Simulation summary

the gas-phase ion-pair formation e⁻ + TiCl2(NH2)2 → TiCl(NH2)2⁺ + Cl⁻ + e⁻ was studied in PBE0-D3(BJ)//ωB97X-D3(BJ) (remark: not checked against measurements), where its thermochemical reaction threshold ΔE(0 K) equals 7.90 eV. gaseous NiO(CO)3 was studied in ωB97M-V//ωB97X-D3(BJ) (remark: a species has a lower, rearranged form), where its ground-state spin multiplicity equals 3. Within PBE0-D3(BJ), the gas-phase reaction AlH3 + H2S → AlH2(SH) + H2 is found to have a modulus of the imaginary harmonic frequency of the transition structure of 955 1/cm, a r‡(S···H), breaking of 1.572 Å, a r‡(Al···H), breaking of 1.697 Å, a d‡(H···H), forming bond of 1.194 Å and an Al···S separation in the TS structure for the nascent bond of 2.431 Å. Within r²SCAN, Si<sub>3</sub>Ge:B (P-4m2, [B] = 7.5×10²⁰ cm⁻³, 6.25% of Ge sites) (ordered alloy, periodic dopants in charge state q = 0, undoped lattice parameters from r2SCAN) (remark: the same calculation in HSE06 missed its lab check) is found to have a SOC correction to m*<sub>opt</sub> for the undoped host with rigid bands filled to the same hole density of 5 %. Al/Ir-terminated IrAl(110) with one Ir atom 4.4 Å below the surface replaced by Si was studied in BEEF-vdW on rescaled rev-vdW-DF2 geometries (remark: the same calculation in rev-vdW-DF2 missed its lab check on pure metals), where its energy to replace one iridium atom with silicon using the elemental solids as reservoirs equals 3.04 eV. the gas-phase reaction Ge(NMe2)(OiPr)3 → Ge(NMe2)(OiPr)2 + OiPr was studied in a collision-limit estimate on PBE0-D3(BJ) (remark: not checked against measurements), where its upper limit of log10 k∞ (k∞ in s⁻¹) at 200 °C equals -19.0, its upper limit of log10 k∞ (k∞ in s⁻¹) at 300 °C equals -12.0 and its upper limit of log10 k∞ (k∞ in s⁻¹) at 400 °C equals -7.1. Within r²SCAN, Zr_Si–V_Si defect complex in ZrSi (Cmcm, orthorhombic) (remark: not checked against measurements) is found to have a migration volume along a of 13.7 Å3, a Vineyard prefactor for migration along a of 15 THz and an imaginary mode frequency at the transition state (absolute value), hop along a of 4.1 THz. Within B2GP-PLYP-D3(BJ)//ωB97X-D3(BJ), gas-phase dissociative attachment (e + Hf(OH)<sub>2</sub> → OH⁻ + Hf(OH)) (remark: not checked against measurements) is found to have a thermochemical reaction threshold ΔE(0 K) of 3.94 eV.